DFT results

hydroxylated (001) face of anatase-phase TiO$_2$ bearing 4.7 terminal OH groups per square nanometer, surface Ti atom (bonded to 4 O, and to O of the adsorbate; 1.5 Å below the adsorbate-free surface's top heavy atom) beside reacted acetone (turned into C3H7O2 (with OH from the slab, on Ti)), surface coverage 0.78 nm⁻² | r²SCAN on r²SCAN+rVV10 geometries (remark: the real surface's full reconstruction is left out; other products may be lower) | Bader charge of Ti (ground state) 2.28 e | Bader charge of Ti (with the core hole, counting its charge) 2.07 e